First-principles data

We ran r2SCAN on CaScMg2Si2 in Pmn21, orthorhombic and found that its formation energy is -0.45 eV per atom.
When rhombohedral perovskite LaAlO3 is calculated with r2SCAN, the EST (hole) is 0.36 eV and the self-trapped hole level depth is 1.16 eV.
When SrGaSiH(01-12) in P3m1, trigonal is calculated with r²SCAN+rVV10 (remark: may be polar), the surface energy is 1.07 J/m2.
When HfCl in R-3m, rhombohedral is calculated with r²SCAN+rVV10, the volumetric mass density is 8.22 g cm⁻³, the E_compound − E_competing phases is -125 meV atom⁻¹ and the density of states at the Fermi level is 0.18 per eV per atom.
When Cs2Pd3Hg4Bi(0001) in R-3m, rhombohedral is calculated with r2SCAN, the surface energy is 0.07 J/m2.
When TiSe3 in P21/m, monoclinic is calculated with vdW-DF-cx, the average volume per atom is 24.2 Å^3/atom.
When RbNaO2 in P63/mmc, hexagonal is calculated with HSE06, the calculated min. direct gap is 3.25 eV.
When Mg2AlTaO6 in R3, rhombohedral is calculated with r2SCAN, the static k value is 13.3.